Computed values

## gas-phase reaction Ag(iPr-amd) → Ag + iPr-amd, iPr-amd: N,N'-diisopropylacetamidinato
PBE0-D3(BJ) results
r_min(Ag–N), leaving ligand, reactant: 2.246 Å
max. Ag-N bond length, leaving ligand in reactant: 2.257 Å
Σ(Wiberg-Mayer bond orders) to the leaving ligand: 0.66
q_Bader(leaving ligand) in the reactant: -0.54 e
vertical electronic dissociation energy (unrelaxed fragments): 214 kJ mol⁻¹

## gas-phase reaction Ag(guan) → Ag + guan, guan: N,N'-diisopropyl-2-dimethylamidoguanidinato
PBE0-D3(BJ) results
r_min(Ag–N), leaving ligand, reactant: 2.247 Å
max. Ag-N bond length, leaving ligand in reactant: 2.255 Å
Σ(Wiberg-Mayer bond orders) to the leaving ligand: 0.65
q_Bader(leaving ligand) in the reactant: -0.53 e
vertical electronic dissociation energy (unrelaxed fragments): 244 kJ mol⁻¹